Calculated properties

NaAgSe in Cmme was studied in TASK, where its conduction-band effective mass equals 0.50 m₀.
SrAl₂Po₄ in I422 was studied in AK13, where its conduction-band effective mass equals 0.33 m₀.
Within r2SCAN meta-GGA, MgCd₂ZnO₄ in Pmm2 is found to have a conduction-band effective mass of 0.18 m₀.
Within r2SCAN meta-GGA, SrSn₄S₅ in Immm is found to have a conduction-band effective mass of 0.18 m₀.
Within HSEsol, K₂LiP in R3m is found to have a conduction-band effective mass of 0.21 m₀.
Within DFT (PBEsol), CaGaAsO in P6₃mc (remark: doubtful) is found to have a conduction-band effective mass of 0.13 m₀.
Al₂VAsO₈ in F4̄3m was studied in mBJ, where its conduction-band effective mass equals 5.77 m₀.
Ca4Mg2Sb3As in Cm was studied in LAK, where its conduction-band effective mass equals 0.33 m₀.